Computed values

Ag2CdGeS4 [Pna2_1]
functional: r²SCAN
mean net atomic charge of Ag from Bader analysis: 0.45 e
mean net atomic charge of Cd from Bader analysis: 0.96 e
mean net atomic charge of Ge from Bader analysis: 1.43 e
mean net atomic charge of S from Bader analysis: -0.82 e

Y4Pd3Cu [Pmm2]
functional: r²SCAN
mean net atomic charge of Y from Bader analysis: 1.62 e
mean net atomic charge of Pd from Bader analysis: -1.71 e
mean net atomic charge of Cu from Bader analysis: -1.34 e

ScHf2Ti3N6 [C2/m]
functional: r²SCAN
mean net atomic charge of Sc from Bader analysis: 1.75 e
mean net atomic charge of Hf from Bader analysis: 2.14 e
mean net atomic charge of Ti from Bader analysis: 1.81 e
mean net atomic charge of N from Bader analysis: -1.91 e

K2ThI2Br4 [I4/mmm]
functional: r2SCAN+rVV10
mean net atomic charge of K from Bader analysis: 0.90 e
mean net atomic charge of Th from Bader analysis: 2.36 e
mean net atomic charge of I from Bader analysis: -0.68 e
mean net atomic charge of Br from Bader analysis: -0.70 e

Sr2RhPd3Ge4 [P-4m2]
functional: r²SCAN
mean net atomic charge of Sr from Bader analysis: 1.41 e
mean net atomic charge of Rh from Bader analysis: -0.60 e
mean net atomic charge of Pd from Bader analysis: -0.72 e
mean net atomic charge of Ge from Bader analysis: -0.01 e

CoZn2Ga [Pmmn]
functional: r²SCAN
mean net atomic charge of Co from Bader analysis: -0.30 e
mean net atomic charge of Zn from Bader analysis: 0.10 e
mean net atomic charge of Ga from Bader analysis: 0.10 e

BaYAuTe3 [Pnma]
functional: r2SCAN+rVV10
mean net atomic charge of Ba from Bader analysis: 1.41 e
mean net atomic charge of Y from Bader analysis: 1.87 e
mean net atomic charge of Au from Bader analysis: -0.44 e
mean net atomic charge of Te from Bader analysis: -0.94 e

Ba4CuZn2Si20 [Ama2]
functional: r²SCAN
mean net atomic charge of Ba from Bader analysis: 1.35 e
mean net atomic charge of Cu from Bader analysis: -0.34 e
mean net atomic charge of Zn from Bader analysis: 0.03 e
mean net atomic charge of Si from Bader analysis: -0.26 e

MgIrPtZn [F-43m]
functional: r²SCAN
mean net atomic charge of Mg from Bader analysis: 1.63 e
mean net atomic charge of Ir from Bader analysis: -1.09 e
mean net atomic charge of Pt from Bader analysis: -1.12 e
mean net atomic charge of Zn from Bader analysis: 0.58 e

AgAl [P4/nmm]
functional: r²SCAN
mean net atomic charge of Ag from Bader analysis: -0.91 e
mean net atomic charge of Al from Bader analysis: 0.91 e

LaAgSnSe3 [Cmcm]
functional: r2SCAN+rVV10
mean net atomic charge of Ag from Bader analysis: 0.11 e
mean net atomic charge of La from Bader analysis: 1.80 e
mean net atomic charge of Sn from Bader analysis: 1.01 e
mean net atomic charge of Se from Bader analysis: -0.97 e

ZrTi3Pd12 [P4/mmm]
functional: r²SCAN
mean net atomic charge of Zr from Bader analysis: 1.81 e
mean net atomic charge of Ti from Bader analysis: 1.58 e
mean net atomic charge of Pd from Bader analysis: -0.54 e

V5W11 [P4/mmm]
functional: r²SCAN
mean net atomic charge of V from Bader analysis: 0.81 e
mean net atomic charge of W from Bader analysis: -0.37 e

K3CeSc3Se8 [R-3m]
functional: r2SCAN+rVV10
mean net atomic charge of K from Bader analysis: 0.80 e
mean net atomic charge of Ce from Bader analysis: 1.83 e
mean net atomic charge of Sc from Bader analysis: 1.82 e
mean net atomic charge of Se from Bader analysis: -1.21 e

FeCo2Pt [I-4m2]
functional: r²SCAN
mean net atomic charge of Fe from Bader analysis: 0.60 e
mean net atomic charge of Co from Bader analysis: 0.23 e
mean net atomic charge of Pt from Bader analysis: -1.05 e

ε-Cu3Sb [Pmmn]
functional: r²SCAN
mean net atomic charge of Cu from Bader analysis: 0.03 e
mean net atomic charge of Sb from Bader analysis: -0.09 e

PtAsS4 [C2/m]
functional: r2SCAN+rVV10
mean net atomic charge of Pt from Bader analysis: 0.55 e
mean net atomic charge of As from Bader analysis: 0.99 e
mean net atomic charge of S from Bader analysis: -0.39 e

Ba8RhPt3 [R-3m]
functional: r2SCAN+rVV10
mean net atomic charge of Ba from Bader analysis: 0.87 e
mean net atomic charge of Rh from Bader analysis: -1.80 e
mean net atomic charge of Pt from Bader analysis: -1.72 e

La4SnTe2Se [P2/m]
functional: r2SCAN+rVV10
mean net atomic charge of La from Bader analysis: 1.53 e
mean net atomic charge of Sn from Bader analysis: -1.83 e
mean net atomic charge of Te from Bader analysis: -1.39 e
mean net atomic charge of Se from Bader analysis: -1.50 e

CaCr(PO4)2 [P-3]
functional: r2SCAN+U
mean net atomic charge of Ca from Bader analysis: 1.71 e
mean net atomic charge of Cr from Bader analysis: 2.20 e
mean net atomic charge of P from Bader analysis: 3.88 e
mean net atomic charge of O from Bader analysis: -1.46 e

RbPu3F10 [C2/m]
functional: r2SCAN+U
mean net atomic charge of Rb from Bader analysis: 0.92 e
mean net atomic charge of Pu from Bader analysis: 2.36 e
mean net atomic charge of F from Bader analysis: -0.80 e

Y2ScRh3 [Cmmm]
functional: r²SCAN
mean net atomic charge of Y from Bader analysis: 1.60 e
mean net atomic charge of Sc from Bader analysis: 1.59 e
mean net atomic charge of Rh from Bader analysis: -1.59 e

ScZnSn [P6_3/mmc]
functional: r²SCAN
mean net atomic charge of Sc from Bader analysis: 1.48 e
mean net atomic charge of Zn from Bader analysis: -0.43 e
mean net atomic charge of Sn from Bader analysis: -1.06 e

MgZrHg2 [P4/mmm]
functional: r²SCAN
mean net atomic charge of Mg from Bader analysis: 1.56 e
mean net atomic charge of Zr from Bader analysis: 1.22 e
mean net atomic charge of Hg from Bader analysis: -1.39 e